Within PBE0-D4//rev-vdW-DF2, the sublimation 1/2 La2(C2H12B2N)6(s) → LaB6C6H36N3(g) (C2H12B2N has SMILES [BH3-][N+]([BH3-])(C)C) (molecular crystal, space group Pna21, 4 formula units per primitive cell, hypothetical packing copied from the Y analogue) (remark: the same calculation in rev-vdW-DF2 missed its lab check on differences between like compounds) is found to have an E_sub (no ZPE or thermal corrections) of 113.2 kJ mol⁻¹ and an approximate solid-to-gas enthalpy change at 298 K (static energy change − 2RT) of 108.3 kJ mol⁻¹. the sublimation Ce2(OtBu)8(s) → Ce2(OtBu)8(g) (molecular crystal, space group P21/c, 2 formula units per primitive cell) was studied in rev-vdW-DF2 (remark: this method missed its lab check on differences between like compounds; this functional's sublimation energies depend on the pseudopotentials), where its E_sub (no ZPE or thermal corrections) equals 167.8 kJ mol⁻¹, its latent heat of sublimation at 298 K equals 165.1 kJ mol⁻¹, its intermolecular cohesive energy (molecules fixed in their crystal conformation) equals 170.8 kJ mol⁻¹ and its energy of the gas-phase optimised molecule relative to the isolated molecule in its crystal conformation equals -3.0 kJ mol⁻¹. solid La(bipy)(hfac)3 (molecular crystal, space group P-1, 4 formula units per primitive cell, hypothetical packing copied from the Tb analogue, an ordered model of a disordered crystal) was studied in rev-vdW-DF2 (remark: this method missed its lab check on differences between like compounds; this functional's sublimation energies depend on the pseudopotentials), where its E_sub (no ZPE or thermal corrections) equals 173.0 kJ mol⁻¹, its approximate solid-to-gas enthalpy change at 298 K (static energy change − 2RT) equals 168.0 kJ mol⁻¹, its intermolecular cohesive energy (molecules fixed in their crystal conformation) equals 189.2 kJ mol⁻¹ and its energy of the gas-phase optimised molecule relative to the isolated molecule in its crystal conformation equals -16.3 kJ mol⁻¹. solid C6H17BClN (SMILES CC[N+]([BH2-]Cl)(CC)CC) (crystal of discrete molecules, P21, 2 f.u. per primitive cell) was studied in rev-vdW-DF2 (remark: this method missed its lab check on differences between like compounds; this functional's sublimation energies depend on the pseudopotentials), where its E_sub (no ZPE or thermal corrections) equals 103.3 kJ mol⁻¹, its latent heat of sublimation at 298 K equals 98.2 kJ mol⁻¹, its intermolecular cohesive energy (molecules fixed in their crystal conformation) equals 105.9 kJ mol⁻¹ and its energy of the gas-phase optimised molecule relative to the isolated molecule in its crystal conformation equals -2.6 kJ mol⁻¹.